With PBEsol, we obtain for monoclinic Y5Ge2O12 [C2/m] a lattice constant a of 12.19 Å, a lattice constant b of 5.710 Å and a lattice constant c of 7.167 Å. With rVV10, we obtain for monoclinic Nb2CuSe6 [C2/m] a density of states within about 0.2 eV of the Fermi level of 0.388 states/eV per atom, a shear modulus (Hill average) of 16.22 GPa, a Young's modulus (Hill average) of 42.81 GPa and a Poisson's ratio (Hill average) of 0.320. With r2SCAN, we obtain for a neutral O vacancy (3-fold site) in CaTiO3 [Imma] (40-atom cell) a largest shift of a host atom of 0.125 Å. Calculations on a (11-20)-oriented surface of trigonal Y3Sb2Se [P-3m1] (film 8.5 angstroms in thickness) with r2SCAN yield a density of states within about 0.2 eV of the Fermi level of 0.435 states/eV per atom. With BEEF-vdW, we obtain for a (001)-oriented surface of tetragonal Pd2Ti [I4/mmm] (film 17.2 angstroms in thickness) a density of states within about 0.2 eV of the Fermi level of 0.875 states/eV per atom. Calculations on orthorhombic ordered Hf2.5Zr0.5GaO [Amm2] with PBEsol yield a volume of 16.0 Å³ per atom. With PBEsol, we obtain for a (100)-oriented surface of tetragonal ordered Hf0.5Zr0.5NbSi [I4mm] (film 7.6 angstroms in thickness) a work function of 4.04 eV. With HSE06, we obtain for Ni substituting for Si (Ni_Si) in tetragonal RhCaSi [P4/nmm] (substituted fraction x = 1/8) a substitution energy of 1.89 eV. With HSE06, we obtain for orthorhombic ordered Al0.25In0.75N [Amm2] an energy of mixing from AlN and InN in the P42/mnm structure of 64.20 meV/atom. Calculations on orthorhombic VMoSe4 [Pmma] with rVV10 yield a volume of 21.0 Å³ per atom. Calculations on a (110)-oriented surface of tetragonal Al5Co4V [P4/mmm] (film 7.9 angstroms in thickness) with LDA yield a work function of 4.87 eV. With HSE06, we obtain for hexagonal InTi4GeC2 [P-6m2] a calculated band gap of 0.00 eV. With HSE06+D3, we obtain for a sheet of In2Te3 [C2/m] (2 layers) a mean distance to the nearest neighbour of 2.789 Å, a height between the outermost atoms of 12.83 Å and a mean spacing of the layers of 7.635 Å. With TASK, we obtain for monoclinic AlGaInP3 [P21] a calculated widest gap near the Fermi level of 2.311 eV and a calculated gap between filled and empty levels of 2.311 eV. With MACE-MPA-0+D3(BJ) (machine-learned potential), we obtain for orthorhombic CaRbCsH4 [Cmcm] a bulk modulus of 24 GPa. Calculations on Ca4Zn2Al [R-3m] with LDA yield a volume of 25.2 Å³ per atom.